HSE06 gives a (110)-oriented surface of Mg3TaPd4 (space group P4/mmm) (slab thickness = 10.3 Å) (remark: doubtful: it includes the strain energy of another functional's geometry) a specific surface energy of 1.37 J/m².
PBEsol predicts that a (110)-oriented surface of Al2CO (space group I-42d) (slab thickness = 6.2 Å) has a specific surface energy of 1.83 J/m².
HSE06 gives Si substituting for Au in L10 AuCu (space group P4/mmm) (1/16 substitution) (remark: doubtful: it relaxed to a cell whose proportions differ from the given one's by over 8%) an average DOS within approximately ±0.4 eV of the Fermi level of 0.234 states/eV per atom.
DD-RSH-CAM predicts that Se substituting for Zn in wurtzite ZnS (space group P6_3mc) (1/18 substitution) has a computed largest spacing between adjacent energy levels near the Fermi level of 2.779 eV and a computed highest occupied to lowest unoccupied eigenvalue gap of 2.779 eV. Experimentally, undoped ZnS (2H, P63mc) has a band gap of 3.91 eV (2 K, gap at Gamma).
PBEsol predicts that a neutral F vacancy in TlGaF6 (space group R-3) (32-site supercell) has a computed highest occupied to lowest unoccupied eigenvalue gap of 0.000 eV.
optB88-vdW gives Sc6PtSe2 (space group P-62m) an average DOS within approximately ±0.4 eV of the Fermi level of 1.109 states/eV per atom.
r²SCAN+rVV10 predicts that Mo substituting for Sb (site 1 of 3) in SbTe (space group P-3m1) (1/18 substitution) (remark: doubtful) has a substitution energy of 0.56 eV.
r²SCAN+SOC predicts that Pb substituting for Zr (17-fold site) in Zr5Ga3O (space group P63/mcm) (1 in 20) has an average DOS within approximately ±0.4 eV of the Fermi level of 0.561 states/eV per atom.
r²SCAN+SOC predicts that LaIn3Bi2 (space group C2/c) (remark: doubtful: it includes the strain energy of another functional's geometry) has a formation energy of -0.36 eV per atom.
HSE06 gives the (010) surface of BaAgBiTe3 (space group P21/m) (6.8 Å film) an electron affinity (EA) of 3.45 eV.
r2SCAN predicts that the (010) surface of CsS3 (space group P-1) (9.1 Å film) has an electron affinity (EA) of 2.47 eV.
r²SCAN+D3(BJ) predicts that InGaSe2 (space group P3m1) has a computed largest spacing between adjacent energy levels near the Fermi level of 0.899 eV and a computed highest occupied to lowest unoccupied eigenvalue gap of 0.899 eV.
HSE06 gives Si substituting for Cu in Cu2SnTe3 (space group Cm) (1/10 substitution) an average DOS within approximately ±0.4 eV of the Fermi level of 0.176 states/eV per atom.
PBEsol gives Sb substituting for P in hexagonal Cu3P (1/6 substitution) a unit cell dimension a of 6.956 Å, a cell length c of 7.230 Å, an average distance from the dopant site to its 8 nearest neighbors of 2.558 Å and a relative change in volume per atom of 4.264 %.
PBEsol predicts that Fe substituting for Ru (8-fold site) in Ru2RhCoAl4 (space group R3m) (1 in 8) has an average DOS within approximately ±0.4 eV of the Fermi level of 0.579 states/eV per atom, a spin polarization P close to the Fermi level of -14.19 % and a maximum local spin moment of 0.941 Bohr magnetons.
PBEsol predicts that a (100)-oriented surface of t-HfO2 (slab thickness = 7.1 Å) has an electron affinity (EA) of 2.03 eV. Measurements on HfO2 (phase not stated) find an electron affinity of 2.5 eV.
PBEsol gives a (11-20)-oriented surface of LaIrAl2 (space group R3m) (slab thickness = 4.4 Å) a WF of 2.95 eV.
LDA gives TiMoS3Te (space group P3m1) an average DOS within approximately ±0.4 eV of the Fermi level of 0.411 states/eV per atom.
MS-PBEl predicts that Ti3TaC2 (space group P63/mmc) has an average DOS within approximately ±0.4 eV of the Fermi level of 0.587 states/eV per atom.
HISS predicts that the (001) surface of Ga4SiO8 (space group C2/m) (7.5 Å film) has a computed E_g^dir of 3.735 eV.
r2SCAN gives Li17CoO18 (space group C2) (middle dopant pair) (remark: doubtful: two programs disagree under PBEsol) a pair interaction energy E_int (negative values indicate attraction) of -2.267 eV.
PBEsol predicts that a (110)-oriented surface of Rb4Hg2O (space group C2/m) (slab thickness = 12.4 Å) has a WF of 1.86 eV.
PBEsol gives a (10-10)-oriented surface of Nb2CoNi3 (space group P6_3/mmc) (slab thickness = 12.3 Å) a WF of 4.37 eV.
TM predicts that InGa2AlO6 (space group R-3) (remark: doubtful: it includes the strain energy of another functional's geometry) has a formation energy of -2.12 eV per atom.
r2SCAN gives YRh2Sn (space group I4/mmm) a formation energy of -0.83 eV per atom.
r²SCAN+D3(BJ) gives a neutral Mo self-interstitial in MoAs (space group P3m1) (36-site supercell) an average DOS within approximately ±0.4 eV of the Fermi level of 0.458 states/eV per atom.
PBEsol predicts that a (100)-oriented surface of CoPdNi2 (space group I-4m2) (slab thickness = 5.4 Å) has a WF of 4.90 eV.
PBEsol predicts that Ge2SeTe (space group R3m) has a computed E_g^dir of 0.389 eV.
r2SCAN gives La12InSn3 (space group P4/mmm) a unit cell dimension a of 5.052 Å and a cell length c of 20.21 Å.
HSE06 predicts that CsRbGd2Se4 (space group P2/m) (remark: doubtful: it includes the strain energy of another functional's geometry) has a ΔH_mix relative to RbGdSe2 (R-3m) and CsGdSe2 (R-3m) of 3.905 meV per atom.
PBEsol gives Ge substituting for As in Ba2Ca2As2O (space group I4/mmm) (1/10 substitution) a substitution energy of 2.23 eV.
PBEsol predicts that a (001)-oriented surface of monoclinic EuI2 (slab thickness = 7.7 Å) has a magnetization M of 2.33 μB/atom.